Computed values

With PBEsol, we obtain for the (11-20) surface of CoRhF6 [R-3] (12.4 Å film) a surface energy of 0.82 J/m².
With HSE12, we obtain for the (11-20) surface of TiNb2Ru3 [P-3m1] (6.6 Å film) (remark: doubtful: it includes the strain energy of another functional's geometry) a surface energy of 2.33 J/m².